Calculated properties

optB88-vdW on rev-vdW-DF2 geometries run on clean Rh(111), ordered monolayer of the sulfonic acid C6H6O3S (R-SO3H → RSO3* + ½ H2, R = phenyl), grafting density 3.22 molecules/nm², 1 per simulation cell (remark: not checked against measurements; noisy by about 0.05 eV) finished: bare-substrate work function = 5.47 eV
r²SCAN run on non-crystalline Ga-Zn oxide of metal composition Ga:Zn = 2:1, Ga atom (bonded to 4 O; 3.31 Å from the defect) at interstitial H (charge -1; as H on metal; nearest metals Ga at 1.6 Å, Zn at 1.9 Å, Ga at 3.0 Å, Ga at 3.3 Å and Ga at 3.6 Å) (remark: such values missed their lab check; a learned potential made the glass; usually not the lowest form at this charge; includes a lasting rearrangement of the glass) finished: C_Q(⁷¹Ga) = 20.0 MHz, quadrupolar asymmetry parameter η_Q = 0.77
r2SCAN+rVV10 run on Si at the CSL interface of Ru(0001) with two graphene layers, one solute atom in 0.82 nm², cells matched 13:16 at the surfaces, in-plane twist 13.9°, graphene strains -1% and -1% (remark: the same calculation in r2SCAN missed its lab check; an idealized interface, with no sites tried inside the graphene) finished: Rice-Wang strengthening energy η per solute atom (η < 0 for embrittlement, solute on the graphene side after separation) = 5.84 eV, ΔW_sep per unit area, solute residing on the graphene fracture face = 1.14 J m⁻²
r2SCAN+rVV10 run on Sb6 cluster adsorbed on clean RuO2(110), minimum-energy configuration found, non-reacted with the surface (remark: this method missed its lab check; a larger cell may hold a lower, longer shape; the slab's magnetism may be an artefact) finished: cluster binding energy per atom vs. separated adatoms on the surface (positive = bound) = 0.45 eV, adatom detachment energy (one atom, final state an isolated adatom) = 0.68 eV, average binding energy per atom of the supported cluster, free-atom reference (positive = bound) = 3.34 eV, fragmentation energy into adsorbed clusters of 4 and 2 atoms = 0.44 eV, fragmentation energy into adsorbed clusters of 3 and 3 atoms = 0.44 eV
r2SCAN on r2SCAN+rVV10 geometries run on non-crystalline InGaZnO4 carrying 6.9 OH per nm² of surface, surface Ga atom (bonded to 4 O, and to N of the adsorbate; 0.9 Å below the adsorbate-free surface's top heavy atom) beside the adsorbed product of the step O-W(NtBu)2(NMe2)* + H2O → O-W(NtBu)2(OH)* + HNMe2 (earlier: W(NtBu)2(NMe2)2 binds at O-H and loses NMe2 as HNMe2), adsorption density 0.86 nm⁻² (remark: one small patch, and a learned potential made the glass; the surface is metastable, as it has a lower form; the product may have lower forms) finished: Q_Bader of Ga (ground state) = 1.88 e, Bader charge of Ga with the core hole (hole charge included) = 2.23 e
G0W0@ωB97X-D3(BJ)//ωB97X-D3(BJ) run on gaseous GaF2Br, name: bromodifluorogallium (remark: not checked against measurements) finished: negative of the energy of occupied level 8 relative to vacuum, counted from the highest, degenerate levels grouped = 25.2 eV, negative of the energy of occupied level 9 relative to vacuum, counted from the highest, degenerate levels grouped = 28.7 eV, negative of the energy of occupied level 10 relative to vacuum, counted from the highest, degenerate levels grouped = 28.7 eV, negative of the energy of occupied level 11 relative to vacuum, counted from the highest, degenerate levels grouped = 36.4 eV
RPBE on rescaled r2SCAN geometries run on CuAl2 in I4/mcm, cleavage on the (100) plane, C16 structure, a cut that shares one atomic plane's atoms between the two sides, with Al outermost on both sides (remark: not checked against measurements; this cut was chosen for its relaxed work, and a flat one may break fewer bonds) finished: rigid decohesion energy (sum over both surfaces, no relaxation) = 2.70 J m⁻², rigid-block cohesive strength estimated at the separation of maximum traction in r2SCAN = 16.0 GPa
LAK with a full core hole on r2SCAN geometries run on non-crystalline Ga-Zn oxide of metal composition Ga:Zn = 5:1, O atom (neighbours Ga at 1.82 Å (which has 5 O), Zn at 1.89 Å (4 O), Zn at 1.99 Å (3 O); 2.48 Å from the defect) at an O vacancy (charge 0; the missing O was bonded to 2 Ga and 2 Zn; nearest metals Zn at 1.6 Å, Ga at 1.6 Å, Zn at 2.2 Å, Ga at 2.3 Å and Ga at 3.2 Å), convolved with a 1 eV broadening function, energies calibrated on the observed peak of ZnO (remark: not checked against measurements; a learned potential made the glass) finished: O K-edge σ_abs at peak 1 of 2 = 1.14 Mb, O K-edge XANES peak height (absolute cross section, 2nd of 2 peaks) = 0.52 Mb
r2SCAN+rVV10//rev-vdW-DF2 run on elementary step HCOOH(ad) → HCOO(ad) + H(ad) on acac-modified Ru(10-15) (ligand density 1.8 nm⁻²), 1.69 nm² cell, acac: acetylacetonate (remark: the same calculation in rev-vdW-DF2 missed its lab check on clean surfaces' barriers; the barrier may be far too high, as the path may not begin at the reactant's lowest pose; any barrier to entering the layer is left out) finished: transition-state energy relative to the gas-phase reactant = -1.34 eV
r2SCAN on HSE06 geometries run on hexagonal La2O3, missing lanthanum atom adjacent to fluorine replacing oxygen, charge -3, spin 1/2, on the O site with 4 La at a mean 2.39 Å, about Cs symmetry, nucleus: La with 7 O at 2.33 to 2.70 Å, 3.87 Å from the atom with the most spin, mean of 2 alike (remark: hardly checked against measurements for such a metal; the orbital term is left out, and may be large; the isotropic part lacks core polarization) finished: ¹³⁹La isotropic hyperfine coupling constant = 16.6 MHz, anisotropic HF constant b of ¹³⁹La (defined by A∥ = a + 2b) = -0.32 MHz
r2SCAN+rVV10//rev-vdW-DF2 run on CH3CHO adsorbed on Al/Cu-terminated η2-CuAl (001) (b < c < a axis convention) (remark: the same calculation in rev-vdW-DF2 missed its lab check) finished: energy of adsorption (negative = exothermic) = -1.96 eV, E_f [CH4(g)/H2O(g)/H2(g) reference] = 0.91 eV
r2SCAN+rVV10 run on clean Ge(100)-p(2×2) with buckled dimers, reaction ZnEt2 → ZnEt* + Et* (dissociative adsorption), 1.28 nm² supercell (remark: not checked against measurements) finished: energy of adsorption before reaction, with negative values for bound states = -0.88 eV, E(product) − E(separated reactants) = -2.33 eV, reaction energy relative to the separated reactants, product at the best site found = -2.41 eV
r2SCAN on HSE06 geometries run on monoclinic HfO2 in #14, tantalum replacing hafnium adjacent to carbon replacing oxygen, charge -2, spin 1/2, on the O site with 4 Hf at a mean 2.20 Å, about C1 symmetry, nucleus: Hf with 6 O at 2.08 to 2.30 Å and 1 C at 2.15 Å, 3.9 Å from the atom with the most spin finished: local spin population from Voronoi analysis = 0.037 electrons
r²SCAN run on Si on Ga's site with added H near the interface of Al2O3 on GaN(0001), d = 3.5 Å into GaN, interface 1: Ga-polar GaN(0001)/Al2O3 (remark: one site in one model; not checked against measurements) finished: energy to release H into an interstitial site 5.1 Å into GaN, Fermi level at the GaN conduction-band minimum = 0.67 eV
PBEsol on HSE06 geometries run on monoclinic ZrO2 in P21/c, Ge on Zr's site next to Sr on Zr's site, charge -1, spin 1/2, about C1 symmetry, nucleus: O with 1 Ge at 1.85 Å, 1 O at 2.12 Å, 1 Zr at 2.17 Å and 1 Sr at 2.54 Å, 2.12 Å from the atom with the most spin (remark: this charge is never the stable one) finished: a_iso(¹⁷O) = -44.9 MHz, anisotropic part b of the ¹⁷O hyperfine interaction (A∥ = a_iso + 2b) = -68.8 MHz, eQV_zz/h at the ¹⁷O nucleus = 7.18 MHz, local spin population from Voronoi analysis = 0.441 electrons
harmonic transition-state theory on r2SCAN+rVV10//rev-vdW-DF2 run on the reaction W(CH3)6* → W(CH2)(CH3)5* + H* on Si-terminated tetragonal WSi2(112) precovered with 14.5 Si per nm², 1.24 nm² cell (remark: the same calculation in rev-vdW-DF2 missed its lab check on clean surfaces' barriers; the search may have missed a lower arrangement of the layer; a lower path, on which other bonds change too, may exist; the barrier may be too low, as DFT didn't follow the whole path; may be too fast, as any rise to the separated fragments isn't counted) finished: log₁₀ of the surface reaction probability per collision from the gas phase at 300 °C = -14.4
GGA-PBEsol run on wurtzite AlN with 16.7% Ca and 16.7% Zr on the cation sublattice, (0001) film, ε_xx = ε_yy = +3%, single SQS cell (Al32Ca8Zr8N48), lowest unconstrained switching pathway found, 48 f.u. switched (remark: not checked against measurements) finished: ferroelectric switching barrier = 30.4 meV per formula unit
HSE run on a Si vacancy near the interface of HfO2/SiO2 on Si(110), 2.7 Å into the Si from interface 4, the lower (110) face of Si against SiO2, at a site bonded to 4 Si (remark: one site in one model; one charge is only metastable; a nearby site is lower; a lower state of another sort isn't counted; not converged with the cell's size; this method missed its lab check) finished: ε(+2/+1) − E_VBM, Si = -0.01 eV, energy from the +2/+1 defect level up to the conduction band minimum of silicon = 1.14 eV, (+2/+1) charge transition level above the VBM of amorphous HfO2 = 2.57 eV, trap level (+2/+1) below E_C of a-HfO2 = 2.99 eV, (+2/+1) charge transition level above the VBM of amorphous SiO2 = 3.57 eV, trap level (+2/+1) below E_C of a-SiO2 = 3.90 eV
r²SCAN run on •Ga≡N3 defect near the HfO2/GaN(0001) interface, 0.7 Å into the GaN from interface 1, the Ga face, (0001), of GaN against HfO2, total charge 0, reaction: Ga-H + HF → Ga-F + H2 (remark: one path at one site in one model; not checked against measurements) finished: initial-state energy relative to the isolated neutral passivated site and gas-phase HF = -0.13 eV, energy of the transition state with respect to a lone neutral passivated site and a free HF molecule = 0.52 eV, final-state energy relative to the isolated neutral passivated site and gas-phase HF = -0.62 eV, reaction energy ΔE_r with non-interacting reactants and non-interacting products = -1.07 eV
optB88-vdW//rev-vdW-DF2 run on the reaction MoOCl4* → MoOCl3* + Cl* on Si-terminated Mo3Si(110) precovered with 14.8 H per nm², 1.35 nm² cell (remark: the same calculation in rev-vdW-DF2 missed its lab check on clean surfaces' barriers; the saddle has no imaginary mode on a rigid slab; the layer rearranges into a higher form than its reference, and a lower one may exist; any barrier to entering the layer is left out) finished: transition-state energy relative to the gas-phase reactant = -2.68 eV
transition-state theory with Eckart tunneling on r2SCAN-D4//ωB97X-D3(BJ) run on gas-phase abstraction Pt(MeCp)(CH3)3 + O → Pt(cyclo[C(CH2)CHCHCHCH])(CH3)3 + OH (remark: not checked against measurements) finished: log10(k_∞/cm³ molecule⁻¹ s⁻¹) at 100 °C = -9.3, log10(k_∞/cm³ molecule⁻¹ s⁻¹) at 200 °C = -9.3, log10(k_∞/cm³ molecule⁻¹ s⁻¹) at 300 °C = -9.4, log10(k_∞/cm³ molecule⁻¹ s⁻¹) at 400 °C = -9.6
PBEsol ΔSCF on r2SCAN+rVV10 geometries run on Si(110), with one H on each top Si atom, Cl atom (bonded to Si of the surface) of reacted ClF3 (split into Cl (on Si) and 3 × F (on Si)), coverage 0.80 per nm² (remark: other products may be lower) finished: Cl 2p3/2 core ionization energy (relative to the vacuum level of the surface with no adsorbate, calibrated using one experimental peak) = 203.68 eV
r²SCAN run on amorphous In-Ga-Zn-O (In:Ga:Zn = 4:1:1), O atom (bonded to 4 In; 3.35 Å from the defect) at an O vacancy holding one H (charge +1; as H on metal; the missing O was bonded to 3 In; nearest metals In at 2.1 Å, In at 2.2 Å, In at 2.2 Å, In at 3.0 Å and In at 3.5 Å) (remark: such values missed their lab check; a learned potential made the glass) finished: ¹⁷O NMR quadrupolar coupling parameter C_Q = -3.25 MHz, quadrupolar asymmetry parameter η_Q = 0.66
r2SCAN-D4//ωB97X-D3(BJ) run on gaseous Ni(vtms)(CO)3, name: tricarbonyl(vinyltrimethylsilane)nickel (remark: not checked against measurements; the double hybrid and the other functionals disagree) finished: IE_v = 8.09 eV, IP_ad = 8.01 eV, adiabatic electron affinity including structural rearrangement of the anion = 0.63 eV, vertical detachment energy (VDE) of the structurally rearranged anion = 1.48 eV